Calculated properties

AlCl3 (No. 12), 2D sheet, 3 layers by HSE06@PBE → ionization energy 8.8 eV
InAl2PAs2 (Cm) by PBE+D4 (remark: doubtful) → hole mass (harmonic mean over directions) 0.223 m_e
ordered Zr<sub>0.5</sub>Ti<sub>0.5</sub>Si (Pmn2<sub>1</sub>), (100) slab, 7.5 Å slab by LDA → work function 4.0 eV
Hf<sub>2</sub>Ti<sub>6</sub>CN<sub>7</sub> (I4/mmm) by LDA → density of states within about 0.4 eV of the Fermi level 0.371 states/eV per atom
4H-ZnS (P6<sub>3</sub>mc), (10-10) slab, 16.7 Å slab by PBE → calculated band gap 1.8 eV; vs experiment: bulk ZnS (4H, P63mc): band gap = 3.85 eV
BeZnO<sub>2</sub> (P3m1), neutral O vacancy (next to 3 Be and 1 Zn), 36-atom cell, chemical potentials of the pure elements by LDA (remark: doubtful: it includes the strain energy of another functional's geometry) → defect formation energy 5.9 eV
PTaC<sub>2</sub> (R3m), (11-20) slab, 12.1 Å slab by PBE (remark: doubtful: the cells may differ in a second way, such as a distortion that only some of them made, so their differences needn't come from the stated change) → density of states within about 0.2 eV of the Fermi level 0.479 states/eV per atom
Co<sub>3</sub>NiSi<sub>8</sub> (Pm-3m) by PBE → energy of formation -0.5 eV/atom
SnS (Pnma), (010) slab, 6.0 Å slab by PBE → surface energy 0.4 J/m2
ordered In<sub>0.5</sub>Ga<sub>0.5</sub>As (P3m1) by PBEsol → lattice constant a 4.147 Å, lattice constant c 6.851 Å
YLuTaNbO<sub>8</sub> (P2) by LAK (remark: doubtful: it includes the strain energy of another functional's geometry) → energy of mixing from Lu2TaNbO8 and Y2TaNbO8 in the P2 structure 1.144 meV/atom
RuPdGe2 (Pmn21), (010) surface, 17.4 Å film by r²SCAN → work function 4.8 eV
YRu2Si2 (I4/mmm), (100) surface, 6.2 Å film by WC (remark: doubtful: the average over energy may be far from the value at the Fermi level itself, and can even change the other way) → density of states within about 0.2 eV of the Fermi level 0.691 states/eV per atom
ordered Sn<sub>0.25</sub>Ge<sub>0.75</sub>C (Pm) by rev-vdW-DF2 (remark: doubtful: it includes the strain energy of another functional's geometry) → energy of formation 0.6 eV/atom
ordered Hf<sub>0.75</sub>Ti<sub>0.25</sub>O<sub>2</sub> (Immm), (001) slab, 10.0 Å slab by LDA → mean distance to the nearest neighbour 1.961 Å, distance between the film's outermost nuclei 9.200 Å, shortest distance between two atoms 1.777 Å
ordered GaSe<sub>0.5</sub>S<sub>0.5</sub> (R3m), sheet, 1 ML by PBE+D3(BJ) → cleavage energy 0.3 J/m2
In<sub>2</sub>NP (P3m1), (11-20) slab, 3.9 Å slab by MACE-MPA-0+D3(BJ) (machine-learned potential) → surface energy 0.7 J/m2
Cu3Au-type Ag<sub>3</sub>Au by RPBE → energy of formation 0.0 eV/atom
FeB-type TiSi (Pnma), (010) surface, 5.5 Å film by PBEsol (remark: doubtful: it includes the strain energy of another functional's geometry) → surface energy 2.1 J/m2
ordered W<sub>0.8</sub>Mo<sub>0.2</sub>, (100) film, thickness ≈ 13 Å, indexed as {211} in the underlying cubic cell by PBE → density of states within about 0.2 eV of the Fermi level 0.726 states/eV per atom
CuPt-ordered GaP<sub>0.5</sub>As<sub>0.5</sub> by AM05 → calculated widest gap near the Fermi level 0.845 eV, calculated gap between filled and empty levels 0.845 eV; vs experiment: GaP0.5As0.5 (alloy, F-43m): band gap = 2.05 eV
TiTaSi<sub>2</sub> (R-3m), neutral Si vacancy, 28-atom cell, chemical potentials of the pure elements by PET-OMat-S (machine-learned potential) → defect formation energy 1.7 eV
Pt2Bi3Sb (R-3), Pb substituting for Sb, 1 in 4 by PBEsol → density of states within about 0.4 eV of the Fermi level 0.377 states/eV per atom
CaPd<sub>2</sub>Si<sub>2</sub> (I4/mmm), (100) slab, 4.2 Å slab by PBEsol → work function 4.1 eV
TaP (P-6m2), (11-20) surface, 11.6 Å film by LDA → density of states within about 0.2 eV of the Fermi level 0.485 states/eV per atom
HfTiC (R3m), (11-20) slab, 4.7 Å slab by vdW-DF-C09 → work function 3.0 eV
Mg3Cd2BeZn2S8 (Cmm2) by r²SCAN → hole mass (harmonic mean over directions) 0.611 m_e, energy of mixing from Mg3Cd2Zn3S8 and Mg3Cd2Be3S8 in the Cmm2 structure -5.605 meV/atom
TaSiC2 (P63mc), (11-20) surface, 4.8 Å film by PBE → density of states within about 0.2 eV of the Fermi level 0.294 states/eV per atom
WRuO<sub>4</sub> (Cmmm) by PBEsol → energy of formation -1.6 eV/atom
rock-salt ZrN (Fm-3m), substitutional P impurity at the N site, on 1 of 16 sublattice sites by r²SCAN → lattice constant a 4.638 Å, mean distance from the doped site to its 6 nearest neighbours 2.448 Å, change in volume per atom 3.310 %
ZrSnS<sub>4</sub> (P2/m), sheet, 3-layer slab by PBE+D3(BJ) → cleavage energy 0.4 J/m2
3R-CuInO<sub>2</sub>, substitutional Co impurity at the In site, on 1 of 7 sublattice sites by revPBE → net spin moment of the cell 4 μB, largest spin moment on one atom 2.795 μB